Computed values

Calculations on interstitial H near the Al₂O₃–GaAs(001) interface (As-terminated GaAs) (7.3 Å into the GaAs from interface 2, the lower As-terminated (001) face of GaAs against Al2O3, bonded to 1 As + 1 Ga at charge +1, bonded to 1 Ga at charge -1) with DFT (r2SCAN) (remark: one site in one model; a metastable level in HSE06; its depth differs with its charge; the same calculation in HSE06 missed its lab check) yield an Et − Ev (0/-1), GaAs of 0.44 eV.

With HISS, we obtain for H_i near the interface of In₀.₅Ga₀.₅P grown pseudomorphically on GaAs(001) (4.2 Å into the GaAs from interface 1, bonded to 1 As + 1 Ga at charge +1, bonded to 1 Ga at charge -1) (remark: one site in one model; a metastable level in HSE06; the same calculation in HSE06 missed its lab check) an Et − Ev (+1/0), GaAs of 1.41 eV.

Calculations on oxygen vacancy (V_O) in the vicinity of the HfO₂/GaAs(110) interface (5.4 Å into the amorphous HfO2 from interface 1, the upper (110) face of GaAs against HfO2, at a site bonded to 3 Hf) with HISS (remark: one site in one model; a metastable level in HSE06; not converged with the cell's size; a lower structure may be missing; the same calculation in HSE06 missed its lab check) yield an Et − Ev (+2/+1), GaAs of 1.32 eV.